Computed values

Task: estimate the HSE06@PBE result for Hf2SiN4 in #122.
Answer: calculated E_g 2.73 eV

Task: estimate the HSE06@PBE result for ZrSnSSe3 in P3m1 (+2.4% biaxial strain in the (0001) plane, other dimensions held).
Answer: calculated E_g 1.35 eV

Q: What does PBEsol give for Sn3TiS4Se4 in #12 (uniaxial strain ∥ [001]: -1.2%)?
A: The calculated E_g is 0.00 eV.

Task: estimate the LDA result for GeSi4C5 in #160 (at 0.5 gigapascals).
Answer: calculated E_g 0.00 eV